Computed values

compound & system & method & remark & ¹⁷O quadrupolar coupling constant C_Q [MHz] \\
\hline
amorphous form of InGaZnO4 & O atom (bonded to 1 Ga and 2 Zn; to 1 Ga and 3 Zn without the defect; 2.83 Å from the defect) at interstitial H (charge -1; as H on metal; nearest metals Ga at 1.6 Å, Zn at 1.8 Å, Zn at 2.9 Å, Ga at 3.1 Å and Zn at 3.5 Å) & LAK on r2SCAN geometries & such values missed their lab check; a learned potential made the glass; usually not the lowest form at this charge; includes a lasting rearrangement of the glass & 4.73 \\